Computed values

With PET-MAD-S 1.6 (machine-learned potential), we obtain for Cd4SSeTe2 (R3m) (ε_biax = -1% in the (0001) plane) (remark: without LO-TO splitting) a highest optical phonon frequency at Γ of 267 cm^-1.
Calculations on TaPtNi2 (I4/mmm) with MACE-MPA-0 (machine-learned potential) yield a lowest optical phonon frequency at Γ (imaginary shown as negative) of 103.3 cm^-1.
Calculations on zinc metasilicate (C2/m) with DFT-PBEsol yield an electron band mass of 0.33 mₑ.
Calculations on sodium hydrogen selenide (P2_1/m) with hybrid DFT (HSE06) yield a unit cell dimension a of 4.104 Å, a b of 4.716 Å, a unit-cell parameter c of 6.207 Å, a density ρ of 2.893 g cm⁻³, an avg. NN distance r_NN of 1.887 Å and a ∠(a, c) of the conventional cell of 100.2 °.
With PET-OMAD-S (machine-learned potential), we obtain for Ti2AlAg (P4/mmm) a cell volume per atom of 16 A^3/atom.
Calculations on silver aluminium sulfide (P3m1) (ε_biax = +1.5% in the (11-20) plane) with PET-OMAD-S (machine-learned potential) yield an elastic strain energy of 3.816 meV atom⁻¹ and a mean in-plane stress (negative in compression) of 2.339 GPa.
Calculations on scheelite-type barium molybdate (ε_biax = +0.75% in the (001) plane) with vdW-DF yield an elastic strain energy of 0.559 meV atom⁻¹ and a mean in-plane stress (negative in compression) of 0.654 GPa.
With hybrid DFT (HSE06), we obtain for Ca2SnS3 (P-3m1) a cell volume per atom of 24 A^3/atom.
Calculations on Hg4STe3 (P3m1) with r²SCAN0 (remark: doubtful: the k-mesh, or the interpolation on it, may be too coarse) yield a calculated E_g of 0.4 eV.
Calculations on PbRuTeO6 (P312) (ε_biax = -1% in the (0001) plane) with hybrid DFT (HSE06) yield a calculated E_g of 1.7 eV.
With DFT (r2SCAN), we obtain for Rb2KTlBr4 (P2/m) a total (electronic + ionic) dielectric constant of 7.
Calculations on NiCuAs (F-43m) with hybrid DFT (HSE06) (remark: doubtful: it includes the strain energy of another functional's geometry) yield a ΔE_f of -0.1 eV atom⁻¹.